{"compound": "Si-O bond breaking by HF(aq) in SiO2 modeled as a Si(OSiH3)F2-OSiH3 cluster", "system": "1 further explicit water, etchant at 1 mol/L, associative path", "method": "r2SCAN-D4/SMD//B3LYP-D4", "remark": "this method missed its lab check", "largest free energy barrier at 25 °C measured from the reactants or any preceding minimum [kJ mol⁻¹]": 44.6, "log10 of the Eyring rate constant per bond (s⁻¹) at 25 °C and 1 M etchant": 5.0}
{"compound": "ferroelectric o-phase (Pca21) Hf0.5Zr0.5O2 (001) layer between two grounded Pt (110) contacts", "system": "8 cation planes thick, ordered alloy, fcc Pt strained to fit the film, abrupt single-domain model, polarization counted from cubic fluorite, polarized from bottom to top, with one O moved from the film's outermost layer into the electrode at the top interface, one per 79 Å², neutral cell, planes counted from the interface that the polarization points away from", "method": "r2SCAN+rVV10", "remark": "not checked against measurements; the electrode is strained by up to 5.7%; an electrode reconstructed; the defect is spread over several sites", "shift of the local bands in cation layer 1 caused by the defect, measured from the Fermi energy [eV]": -0.04, "shift of the local bands in cation layer 2 caused by the defect, measured from the Fermi energy [eV]": -0.07, "shift of the local bands in cation layer 3 caused by the defect, measured from the Fermi energy [eV]": -0.10, "shift of the local bands in cation layer 4 caused by the defect, measured from the Fermi energy [eV]": -0.13, "shift of the local bands in cation layer 5 caused by the defect, measured from the Fermi energy [eV]": -0.16, "shift of the local bands in cation layer 6 caused by the defect, measured from the Fermi energy [eV]": -0.21}
{"compound": "WO3", "space_group": "#14", "system": "Al_{i}", "method": "r2SCAN with HSE06 band edges + a hydrogenic model with r2SCAN's band mass", "remark": "a lower state may be missing; the host's gap is unsure", "(+3/+2) level relative to the valence band maximum [eV]": 3.00, "(+3/+2) level's depth below the conduction band minimum [eV]": 0.11, "(+2/+1) level relative to the valence band maximum [eV]": 3.05, "(+2/+1) level's depth below the conduction band minimum [eV]": 0.05, "(+1/0) level relative to the valence band maximum [eV]": 3.09, "(+1/0) level's depth below the conduction band minimum [eV]": 0.01}
{"compound": "amorphous In-Ga-Zn oxide (In:Ga:Zn = 2:1:2)", "system": "Zn atom (neighbours O at 1.91, 1.93 and 1.95 Å; nearest metal Zn at 2.88 Å; 2.29 Å from the defect) at an O vacancy (charge +1; the missing O was bonded to 2 In and 1 Zn; nearest metals In at 2.0 Å, In at 2.1 Å, Zn at 2.3 Å, Zn at 2.9 Å and Ga at 3.6 Å)", "method": "DFT (r2SCAN)", "remark": "a learned potential made the glass; it may ionize in a larger cell; this form is never the stable one in HSE06", "spin-up minus spin-down s-electron count in the atomic PAW sphere [electrons]": 0.008, "p-electron spin moment of the atom within its PAW sphere [electrons]": 0.009, "d-orbital spin population in the atom's PAW sphere [electrons]": 0.008}
{"compound": "gaseous Ni(allyl)2⁺", "system": "doublet, cation of: bis(allyl)nickel", "method": "ωB97X-D3(BJ)", "length of the shortest bond between central Ni and ligand C [Å]": 2.007, "longest centre–ligand distance r_max(Ni–C) [Å]": 2.055, "allyl-Ni-allyl angle [degrees]": 150}
{"compound": "clean (001)-oriented monoclinic HfO2 surface", "system": "surface Hf atom (bonded to 6 O; 0.9 Å below the adsorbate-free surface's top heavy atom) beside reacted MeOH (split into CH3O (on Hf) and H (on O)), surface coverage 0.95 nm⁻²", "method": "HSE06 ΔSCF on r2SCAN+rVV10 geometries", "remark": "its lab check passed, but had no case like this; the surface is metastable, as it has a lower form; other products may be lower; less sure for a transition metal in a compound", "Hf 4f7/2 BE shift from the substrate signal [eV]": 0.12}
{"compound": "gaseous CMe", "system": "name: methylcarbon", "method": "B2GP-PLYP-D3(BJ)//ωB97X-D3(BJ)", "electron affinity E(optimized neutral) − E(optimized anion) [eV]": 0.47}
{"compound": "monoclinic ZrO2", "space_group": "#14", "system": "Cu_{Zr}, most favourable atomic arrangement for each defect charge", "method": "hybrid DFT (HSE06)", "remark": "the spin is unsure; not checked against measurements", "lowest eigenvalue of the elastic dipole tensor in charge state -1, with the Fermi level at the VBM (positive for lattice expansion) [eV]": -7.3, "second-largest principal value of the elastic dipole tensor P_ij at q = -1 with the Fermi level at the valence band edge (positive sign for expansion) [eV]": 1.9, "largest elastic dipole eigenvalue at charge -1, Fermi energy at the valence-band maximum (positive if the lattice expands) [eV]": 2.3}
{"compound": "amorphous indium gallium zinc oxide with an atomic ratio of In:Ga:Zn = 1:3:2", "system": "O atom (bonded to 2 Ga and 2 Zn; 2.93 Å from the defect) at an O vacancy holding one H (charge +1; as H on metal; the missing O was bonded to 1 In, 1 Ga and 2 Zn; nearest metals Ga at 1.7 Å, Zn at 2.1 Å, Zn at 2.3 Å, In at 2.8 Å and Ga at 3.5 Å)", "method": "HSE06 on r2SCAN geometries", "remark": "such values missed their lab check; a learned potential made the glass", "C_Q(¹⁷O) [MHz]": 2.98}
{"compound": "reaction of [Ru(H2O)6]³⁺ with NO2⁻ in water to give [Ru(NO2)(H2O)5]²⁺ and H2O", "system": "ligand, in any protonation state: nitrite", "method": "ωB97M-V/SMD//B3LYP-D4 with no outer waters", "remark": "this method missed its lab check; the method's mean absolute error on like measurements is 8.1 log units", "log10 K_assoc at T = 25 °C": 14.3, "standard Gibbs free energy of reaction at 25 °C [kJ mol⁻¹]": -81.7}
{"compound": "SiC", "space_group": "F-43m", "system": "Frank partial of vacancy type, Burgers vector 1/3⟨111⟩, line along ⟨110⟩, fault plane (111), lowest core structure found, dipole array with cores 13 Å apart", "method": "DFT (r2SCAN)", "remark": "not checked against measurements", "pre-logarithmic factor of the dislocation elastic energy [eV/Å]": 0.790, "average excess volume per unit length of the C-core and Si-core dislocations [Å³/Å]": 2.7}
{"compound": "diamond cubic Si", "space_group": "#227", "system": "Ru_{Si}, q = 0", "method": "DFT (r2SCAN)", "remark": "such values missed their lab check; one k-point can split like atoms by about 0.3 eV; the frozen core may make Si's shifts 10 to 20% too large", "Si 2p core-electron binding energy shift ΔCEBE referenced to defect-free bulk (initial-state model, mean of 4 atoms at a distance of 2.3 Å from the defect centre) [eV]": -0.15, "Si 2p core-electron binding energy shift ΔCEBE referenced to defect-free bulk (initial-state model, mean of 11 atoms at a distance of 3.8 Å from the defect centre) [eV]": -0.03, "Si 2p core-electron binding energy shift ΔCEBE referenced to defect-free bulk (initial-state model, mean of 4 atoms at a distance of 4.5 Å from the defect centre) [eV]": -0.04}